Simulation summary

At the HSE level, SrPbHf2O6 [Imm2, #44] shows a calculated bandgap of 4.7 eV.
According to r²SCAN, Sr3SbAs [R-3, #148] has a magnetization M of 0.0 μ_B/atom.
According to r2SCAN+rVV10, ilmenite AgSbO3 [R-3, #148] has an E_form of -1.2 eV atom⁻¹.
According to linear response in PBEsol, CaPtP [P-6m2, #187] has an electron-phonon coupling strength of 0.59.